Computed values

Si₄O₅N₂/Si(001), Si dangling bond (backed by three Si, a model of the Pb1 centre) with added SH near the interface, 1.1 Å into the Si from interface 2 by r2SCAN (remark: one site in one model; the site was built around H, so may be tight; a lower structure may be missing; not checked against measurements) -> passivation reaction energy (negative if exothermic) exchanging atoms with orthorhombic S8 and H2 molecules (Fermi level at mid-gap of Si) -0.09 eV, passivation reaction energy (negative if exothermic) from H2S, releasing 1/2 H2 (Fermi level at mid-gap of Si) 0.19 eV